Calculated properties

Compound	Space group	System	Functional	Formation energy [eV/atom]
Li2Mg2BiAs	P4mm	1 + 1 superlattice	DFT (PBEsol)	-0.51